Computed values

harmonic transition-state theory on r2SCAN+rVV10//rev-vdW-DF2 predicts that the reaction CH3F* → CH3* + F* on Si/Ti-terminated Ti5Si3(0001) (remark: the same calculation in rev-vdW-DF2 missed its lab check on barriers; run without spin, with rev-vdW-DF2's change with spin added; the program warned about an electronic state) has a log10 k_fwd (s⁻¹) at 200 °C of 8.1, a log10 k_fwd (s⁻¹) at 300 °C of 9.1, a log10 k_fwd (s⁻¹) at 400 °C of 9.7, a 300 °C reverse rate constant per site at unit coverages, log10(k/s⁻¹) of -25.9 and a log10 of the fraction of gas-phase collisions with the surface that lead to reaction at 300 °C of -0.6.
harmonic transition-state theory on r2SCAN+rVV10//rev-vdW-DF2 predicts that the reaction Ni(Me-amd)2* + H* → Ni(Me-amd)* + HMe-amd* on Ni(111) (HMe-amd: N,N'-dimethylacetamidine, Me-amd: N,N'-dimethylacetamidinate) (remark: the same calculation in rev-vdW-DF2 missed its lab check on barriers; its magnetic state may differ from rev-vdW-DF2's; the saddle is only one stage's, and another may be higher; DFT didn't follow the whole path) has a log10 k_fwd (s⁻¹ per site, unit coverages) at 200 °C of -1.0, a log10 k_fwd (s⁻¹ per site, unit coverages) at 300 °C of 2.0, a log10 k_fwd (s⁻¹ per site, unit coverages) at 400 °C of 4.0 and a 300 °C reverse rate constant per site at unit coverages, log10(k/s⁻¹) of 5.6.
harmonic transition-state theory on rev-vdW-DF2 gives the reaction Ni(dmap)2* → Ni(dmap)* + dmap* on Ni/Si-terminated NiSi(111) precovered with 1.3 dmap per nm² (1.54 nm² cell, dmap: 1-dimethylamino-2-propoxide) (remark: this method missed its lab check on clean surfaces' barriers; an earlier saddle may be higher; may be too fast, as any rise to the separated fragments isn't counted) a log10 k_fwd (s⁻¹) at 200 °C of 7.7, a log10 k_fwd (s⁻¹) at 300 °C of 8.5, a log10 k_fwd (s⁻¹) at 400 °C of 9.1 and a common logarithm of the reaction probability per surface collision from the gas phase at 300 °C, layer blocking not included of 0.0.
harmonic transition-state theory on rev-vdW-DF2 predicts that the reaction Cu(hfac)(cod)* → Cu(cod)* + hfac* on Al-terminated θ-CuAl2(001) precovered with 3.8 C2H5 per nm² (1.83 nm² cell, cod: 1,5-cyclooctadiene, hfac: hexafluoroacetylacetonate) (remark: this method missed its lab check on clean surfaces' barriers; the layer rearranges into a higher form than its reference, and a lower one may exist; an adsorbed state may be short-lived; it may split as it lands; may be too fast, as any rise to the separated fragments isn't counted) has a log10 k_fwd (s⁻¹) at 200 °C of 11.2, a log10 k_fwd (s⁻¹) at 300 °C of 11.5 and a log10 k_fwd (s⁻¹) at 400 °C of 11.7.
harmonic transition-state theory on rev-vdW-DF2 predicts that the reaction RuH2(PF3)4* → RuH(PF3)4* + H* on Al/Ru-terminated RuAl(110) (remark: this method missed its lab check on barriers; a pose with a barely broken bond is lower; an earlier saddle may be higher; further bonds break past the saddle) has a log10 k_fwd (s⁻¹) at 200 °C of 13.0, a log10 k_fwd (s⁻¹) at 300 °C of 13.1 and a log10 k_fwd (s⁻¹) at 400 °C of 13.1.
harmonic transition-state theory on r2SCAN+rVV10//rev-vdW-DF2 predicts that the reaction SiH2Cl2* → SiHCl2* + H* on Si-terminated TaSi2(10-12) precovered with 3.9 N(CH3)2 per nm² (1.53 nm² cell) (remark: the same calculation in rev-vdW-DF2 missed its lab check on clean surfaces' barriers; an adsorbed state may be short-lived; it may split as it lands; the layer rearranges into a higher form than its reference, and a lower one may exist; getting through the layer probably has a higher barrier) has a log10 k_fwd (s⁻¹) at 200 °C of 9.5, a log10 k_fwd (s⁻¹) at 300 °C of 9.8 and a log10 k_fwd (s⁻¹) at 400 °C of 10.0.
harmonic transition-state theory on rev-vdW-DF2 predicts that the reaction Ir(CH2CHCHCH2)(Cp)* → Ir(CH2CHCHCH2)* + (Cp)* on Ir(111) precovered with 5.6 NH per nm² (1.61 nm² cell) (remark: this method missed its lab check on clean surfaces' barriers; the layer rearranges into a lower form than its reference; the layer has a lower arrangement that the search missed; counts from the reactant's rearranged layer; the top may be too high, as its layer is in a higher form than the reactant's; the search may have missed a lower arrangement of the layer; DFT didn't follow the whole path; may be too fast, as any rise to the separated fragments isn't counted) has a log10 k_fwd (s⁻¹) at 200 °C of -12.2, a log10 k_fwd (s⁻¹) at 300 °C of -8.0 and a log10 k_fwd (s⁻¹) at 400 °C of -5.0.
harmonic transition-state theory on r2SCAN+rVV10//rev-vdW-DF2 predicts that the reaction AlH3(N(CH3)3)* → AlH2(N(CH3)3)* + H* on Mo(110) precovered with 2.9 (CH3)3CN per nm² (A = 1.75 nm²) (remark: the same calculation in rev-vdW-DF2 missed its lab check on clean surfaces' barriers; it may split as it lands; may be too fast, as any rise to the separated fragments isn't counted) has a log10 k_fwd (s⁻¹) at 200 °C of 11.8, a log10 k_fwd (s⁻¹) at 300 °C of 12.1 and a log10 k_fwd (s⁻¹) at 400 °C of 12.3.
harmonic transition-state theory on optB88-vdW//rev-vdW-DF2 gives the elementary step WO2Cl2* → WOCl2* + O* on the Si termination of tetragonal WSi2(112) at 7.2 nm⁻² H precoverage (A = 1.24 nm²) (remark: the same calculation in rev-vdW-DF2 missed its lab check on clean surfaces' barriers; the layer rearranges into a higher form than its reference, and a lower one may exist; may be too fast, as any rise to the separated fragments isn't counted) a log10 k_fwd (s⁻¹) at 200 °C of 3.0, a log10 k_fwd (s⁻¹) at 300 °C of 4.7 and a log10 k_fwd (s⁻¹) at 400 °C of 5.8.
harmonic transition-state theory on RPBE//rev-vdW-DF2 gives the reaction AlH3(N(CH3)3)* → AlH3* + N(CH3)3* on Al/Sc-terminated Al3Sc(111) precovered with 2.5 Me-amd per nm² (2.03 nm² cell, Me-amd: N,N'-dimethylacetamidinate) (remark: the layer rearranges into a higher form than its reference, and a lower one may exist; it may split as it lands; only an estimate, as no saddle converged; may be too fast, as any rise to the separated fragments isn't counted; the reactant is unbound in this method, so this means little) a log10 k_fwd (s⁻¹) at 200 °C of 12.2, a log10 k_fwd (s⁻¹) at 300 °C of 12.5 and a log10 k_fwd (s⁻¹) at 400 °C of 12.7.
harmonic transition-state theory on RPBE//rev-vdW-DF2 predicts that RhCl(CO)2* → Rh(CO)2* + Cl* on Rh(211) precovered with 7.5 CH3/nm² (A = 1.07 nm²) (remark: the layer rearranges into a higher form than its reference, and a lower one may exist; the barrier may be too high, as the path starts above the reactants' lowest state; the saddle has no imaginary mode on a rigid slab; may be too fast, as any rise to the separated fragments isn't counted; the reactant is unbound in this method, so this means little) has a log10 k_fwd (s⁻¹) at 200 °C of 10.2, a log10 k_fwd (s⁻¹) at 300 °C of 10.6 and a log10 k_fwd (s⁻¹) at 400 °C of 10.9.
harmonic transition-state theory on RPBE//rev-vdW-DF2 predicts that the reaction Hf(MeCp)* → Hf* + (MeCp)* on Hf/N-terminated HfN(100) (remark: DFT didn't follow the whole path) has a log10 k_fwd (s⁻¹) at 200 °C of -8.4, a log10 k_fwd (s⁻¹) at 300 °C of -4.8, a log10 k_fwd (s⁻¹) at 400 °C of -2.2 and a 300 °C reverse rate constant per site at unit coverages, log10(k/s⁻¹) of 10.4.
harmonic transition-state theory on optB88-vdW//rev-vdW-DF2 predicts that the Co(CH2CHCH2)(CO)3* → Co(CH2CHCH)(CO)3* + H* step on Si-terminated CoSi2(111) at a CH2CHCH2 precoverage of 6.1 nm⁻² (A = 1.49 nm²) (remark: the same calculation in rev-vdW-DF2 missed its lab check on clean surfaces' barriers; the surface itself rearranges; may be too fast, as any rise to the separated fragments isn't counted) has a log10 k_fwd (s⁻¹) at 200 °C of -10.7, a log10 k_fwd (s⁻¹) at 300 °C of -6.8, a log10 k_fwd (s⁻¹) at 400 °C of -4.0 and a common logarithm of the reaction probability per surface collision from the gas phase at 300 °C, layer blocking not included of -18.9.
harmonic transition-state theory on r2SCAN+rVV10//rev-vdW-DF2 predicts that CHOH* dissociating to CH* + OH* on Si/Ti-terminated C54 TiSi2(131) in the a < b < c axis convention (remark: the same calculation in rev-vdW-DF2 missed its lab check on barriers) has a log10 k_fwd (s⁻¹) at 200 °C of 10.9, a log10 k_fwd (s⁻¹) at 300 °C of 11.3, a log10 k_fwd (s⁻¹) at 400 °C of 11.6 and a 300 °C reverse rate constant per site at unit coverages, log10(k/s⁻¹) of -6.3.
harmonic transition-state theory on rev-vdW-DF2 gives cleavage of a bond to H in BH2N(C(CH3)(NCH3))(CH3)* forming BHN(C(CH3)(NCH3))(CH3)* and H* on ruthenium (10-15) (remark: this method missed its lab check on barriers; a lower, chelated state may have been missed) a log10 k_fwd (s⁻¹) at 200 °C of 12.3, a log10 k_fwd (s⁻¹) at 300 °C of 12.4 and a log10 k_fwd (s⁻¹) at 400 °C of 12.5.
harmonic transition-state theory on RPBE//rev-vdW-DF2 predicts that the reaction CCHCHC(O)CCHCHC* → CCHCHCO* + CCHCHC* on Pt(111) has a log10 k_fwd (s⁻¹) at 200 °C of 3.3, a log10 k_fwd (s⁻¹) at 300 °C of 5.1, a log10 k_fwd (s⁻¹) at 400 °C of 6.3 and a 300 °C reverse rate constant per site at unit coverages, log10(k/s⁻¹) of -2.1.
harmonic transition-state theory on r2SCAN+rVV10//rev-vdW-DF2 predicts that the reaction Co(acac)2* → Co(CH3C(O)CHC(CH2)O)(acac)* + H* on Al/Co-terminated CoAl(110) (acac: acetylacetonate) (remark: the same calculation in rev-vdW-DF2 missed its lab check on barriers; the energy of spin polarization is rev-vdW-DF2's; the program warned about an electronic state; may be bound too weakly, as this method favours another spin; the slab's lower magnetic state isn't used) has a log10 k_fwd (s⁻¹) at 200 °C of 8.7, a log10 k_fwd (s⁻¹) at 300 °C of 9.4 and a log10 k_fwd (s⁻¹) at 400 °C of 10.0.
harmonic transition-state theory on RPBE//rev-vdW-DF2 predicts that the reaction Si2H6* → 2 SiH3* on Ru/Si-terminated CsCl-type RuSi(110) precovered with 6.2 CO per nm² (A = 0.97 nm²) (remark: an adsorbate has partly split; an adsorbed state may be short-lived; it may split as it lands; the reactant is unbound in this method, so this means little) has a log10 k_fwd (s⁻¹) at 200 °C of 5.4, a log10 k_fwd (s⁻¹) at 300 °C of 6.7 and a log10 k_fwd (s⁻¹) at 400 °C of 7.6.
harmonic transition-state theory on optB88-vdW//rev-vdW-DF2 gives the reaction Mo(N(CH3)2)4* + H* → Mo(N(CH3)2)3* + HN(CH3)2* on Si-terminated hexagonal MoSi2(10-11) (remark: the same calculation in rev-vdW-DF2 missed its lab check on barriers; only an estimate, as no saddle converged; further bonds break past the saddle) a log10 k_fwd (s⁻¹ per site, unit coverages) at 200 °C of 5.1, a log10 k_fwd (s⁻¹ per site, unit coverages) at 300 °C of 6.9, a log10 k_fwd (s⁻¹ per site, unit coverages) at 400 °C of 8.2 and a 300 °C reverse rate constant per site at unit coverages, log10(k/s⁻¹) of -3.5.
harmonic transition-state theory on RPBE//rev-vdW-DF2 gives the step in which adsorbed cyclo[CCHCHCHCH] gives up H to the Al/Cu-terminated η2-CuAl(001) surface (axes b < c < a), leaving cyclo[CCCHCHCH]* a log10 k_fwd (s⁻¹) at 200 °C of -5.8, a log10 k_fwd (s⁻¹) at 300 °C of -2.5, a log10 k_fwd (s⁻¹) at 400 °C of -0.2 and a 300 °C reverse rate constant per site at unit coverages, log10(k/s⁻¹) of 0.9.
harmonic transition-state theory on optB88-vdW//rev-vdW-DF2 gives surface dissociation of Al(C2H5)(dmap)* into Al(C2H5)* and dmap* on Al-terminated NiAl(100) (dmap: 1-dimethylamino-2-propoxide) (remark: the same calculation in rev-vdW-DF2 missed its lab check on barriers) a log10 k_fwd (s⁻¹) at 200 °C of 8.9, a log10 k_fwd (s⁻¹) at 300 °C of 9.7, a log10 k_fwd (s⁻¹) at 400 °C of 10.2 and a 300 °C reverse rate constant per site at unit coverages, log10(k/s⁻¹) of 6.2.
harmonic transition-state theory on r2SCAN+rVV10//rev-vdW-DF2 gives the reaction AlCl3* → AlCl2* + Cl* on Al-terminated γ-TiAl(110) precovered with 8.8 Cl per nm² (A = 1.37 nm²) (remark: the same calculation in rev-vdW-DF2 missed its lab check on clean surfaces' barriers; the surface itself rearranges; the layer rearranges into a higher form than its reference, and a lower one may exist; an adsorbed state may be short-lived; the layer has a lower arrangement that the search missed; the search may have missed a lower arrangement of the layer; may include a further rebuilding of the surface; the layer is metastable; only an estimate, as no saddle converged; the slab's lower magnetic state isn't used; may be too fast, as any rise to the separated fragments isn't counted) a log10 k_fwd (s⁻¹) at 200 °C of -0.5, a log10 k_fwd (s⁻¹) at 300 °C of 1.8 and a log10 k_fwd (s⁻¹) at 400 °C of 3.5.
harmonic transition-state theory on optB88-vdW//rev-vdW-DF2 gives W(CH3)(CH)(ads) → W(CH)(ads) + CH3(ads) on W(110) (remark: the same calculation in rev-vdW-DF2 missed its lab check on barriers) a log10 k_fwd (s⁻¹) at 200 °C of 6.4, a log10 k_fwd (s⁻¹) at 300 °C of 7.5, a log10 k_fwd (s⁻¹) at 400 °C of 8.3 and a 300 °C reverse rate constant per site at unit coverages, log10(k/s⁻¹) of 9.3.
harmonic transition-state theory on optB88-vdW//rev-vdW-DF2 predicts that adsorbed NbI5 reacting with adsorbed H to give adsorbed NbI4 plus adsorbed HI on the Si-terminated (10-12) surface of NbSi2 precovered with 9.8 H per nm² (A = 1.53 nm²) (remark: the same calculation in rev-vdW-DF2 missed its lab check on clean surfaces' barriers; the surface itself rearranges; the layer rearranges into a higher form than its reference, and a lower one may exist; the barrier may be too high, as the path starts above the reactants' lowest state; may be too fast, as any rise to the separated fragments isn't counted) has a log10 k_fwd (s⁻¹ per site, unit coverages) at 200 °C of -5.8, a log10 k_fwd (s⁻¹ per site, unit coverages) at 300 °C of -2.4 and a log10 k_fwd (s⁻¹ per site, unit coverages) at 400 °C of -0.1.
harmonic transition-state theory on optB88-vdW//rev-vdW-DF2 predicts that the reaction NH2* → NH* + H* on Al-terminated D023-ZrAl3(110) (remark: the same calculation in rev-vdW-DF2 missed its lab check on barriers) has a log10 k_fwd (s⁻¹) at 200 °C of 0.4, a log10 k_fwd (s⁻¹) at 300 °C of 2.6, a log10 k_fwd (s⁻¹) at 400 °C of 4.2 and a 300 °C reverse rate constant per site at unit coverages, log10(k/s⁻¹) of 2.2.
harmonic transition-state theory on RPBE//rev-vdW-DF2 predicts that SiH2I2* scission to SiH2I* + I* over Ni-terminated δ-phase Ni2Si (100) (lattice axes b < a < c) carrying 2.9 preadsorbed PF3 per nm² (A = 1.05 nm²) (remark: the layer rearranges into a higher form than its reference, and a lower one may exist; a pose with a barely broken bond is lower; an adsorbate has partly split; an adsorbed state may be short-lived; it may split as it lands) has a log10 k_fwd (s⁻¹) at 200 °C of 9.0, a log10 k_fwd (s⁻¹) at 300 °C of 9.6 and a log10 k_fwd (s⁻¹) at 400 °C of 10.0.
harmonic transition-state theory on RPBE//rev-vdW-DF2 predicts that the reaction Hf(N(CH3)2)4* + H* → Hf(N(CH3)2)3* + HN(CH3)2* on Si-terminated HfSi(210) (axes b < c < a) (remark: the saddle is only one stage's, and another may be higher; DFT didn't follow the whole path) has a log10 k_fwd (s⁻¹ per site, unit coverages) at 200 °C of 2.8, a log10 k_fwd (s⁻¹ per site, unit coverages) at 300 °C of 4.6, a log10 k_fwd (s⁻¹ per site, unit coverages) at 400 °C of 5.9 and a 300 °C reverse rate constant per site at unit coverages, log10(k/s⁻¹) of -9.1.
harmonic transition-state theory on RPBE//rev-vdW-DF2 predicts that the reaction MoNBr3* → MoNBr2* + Br* on Mo/N-terminated β-Mo2N(001) has a log10 k_fwd (s⁻¹) at 200 °C of 12.0, a log10 k_fwd (s⁻¹) at 300 °C of 12.1, a log10 k_fwd (s⁻¹) at 400 °C of 12.2 and a 300 °C reverse rate constant per site at unit coverages, log10(k/s⁻¹) of 11.1.
harmonic transition-state theory on optB88-vdW//rev-vdW-DF2 gives the reaction SiHCl* → SiCl* + H* on Co/Si-terminated CoSi(100) precovered with 13.7 Si per nm² (1.17 nm² cell) (remark: the same calculation in rev-vdW-DF2 missed its lab check on clean surfaces' barriers; the surface itself rearranges) a log10 k_fwd (s⁻¹) at 200 °C of 7.9, a log10 k_fwd (s⁻¹) at 300 °C of 8.8, a log10 k_fwd (s⁻¹) at 400 °C of 9.5 and a 300 °C reverse rate constant per site at unit coverages, log10(k/s⁻¹) of 4.4.